Computed values

According to r2SCAN meta-GGA, Sn₂AlBa₈ [C2/m, #12] has a number of electrons in occupied 5p states per Ba atom of 6.0, a Ba 5p-band center vs. E_F (occupied states) of -14.66 eV, a number of electrons in occupied 3p states per Al atom of 3.4, an Al 3p-band center vs. E_F (occupied states) of -0.92 eV, a number of electrons in occupied 5s states per Sn atom of 1.7 and a Sn 5s-band center vs. E_F (occupied states) of -6.82 eV.

At the r2SCAN meta-GGA level, GaInPdSr [R3m, #160] shows a number of electrons in occupied 4d states per Pd atom of 9.4, a Pd 4d-band center vs. E_F (occupied states) of -3.18 eV, a number of electrons in occupied 5s states per In atom of 1.3, an In 5s-band center vs. E_F (occupied states) of -5.30 eV, a number of electrons in occupied 5p states per In atom of 2.3 and an In 5p-band center vs. E_F (occupied states) of -2.32 eV.

At the r2SCAN+U level, RhCu₂Ba₂O₆ [C2/m, #12] shows a number of electrons in occupied 5p states per Ba atom of 5.9, a band center ε_5p − E_VBM of occupied Ba states of -11.79 eV, a number of electrons in occupied 3d states per Cu atom of 9.3, a band center ε_3d − E_VBM of occupied Cu states of -3.96 eV, a number of electrons in occupied 4d states per Rh atom of 6.9 and a band center ε_4d − E_VBM of occupied Rh states of -3.69 eV.

At the r2SCAN+rVV10 level, Pb2InBr5 [P21/c] shows a number of electrons in occupied 4p states per Br atom of 5.4 and a band center ε_4p − E_VBM of occupied Br states of -2.10 eV.

According to r2SCAN meta-GGA, NiZrMg₁₄ [P6̄m2, #187] has a number of electrons in occupied 4d states per Zr atom of 4.1, a Zr 4d-band center vs. E_F (occupied states) of -0.98 eV, a number of electrons in occupied 3d states per Ni atom of 9.1 and a Ni 3d-band center vs. E_F (occupied states) of -1.14 eV.

At the r2SCAN+U+rVV10 level, MnCuBr₆ [C2/m, #12] shows a number of electrons in occupied 3d states per Cu atom of 9.5, a band center ε_3d − E_VBM of occupied Cu states of -3.56 eV, a number of electrons in occupied 3d states per Mn atom of 5.2, a band center ε_3d − E_VBM of occupied Mn states of -4.24 eV, a number of electrons in occupied 4p states per Br atom of 5.3 and a band center ε_4p − E_VBM of occupied Br states of -2.05 eV.

At the r2SCAN meta-GGA level, Au₈Cu₄La [I4/mmm, #139] shows a number of electrons in occupied 5d states per La atom of 2.2, a La 5d-band center vs. E_F (occupied states) of -3.61 eV, a number of electrons in occupied 4f states per La atom of 0.2, a La 4f-band center vs. E_F (occupied states) of -2.82 eV, a number of electrons in occupied 3d states per Cu atom of 9.8 and a Cu 3d-band center vs. E_F (occupied states) of -2.65 eV.

At the r2SCAN meta-GGA level, SnRh₂Y [I4/mmm, #139] shows a number of electrons in occupied 5p states per Sn atom of 2.7 and a Sn 5p-band center vs. E_F (occupied states) of -3.75 eV.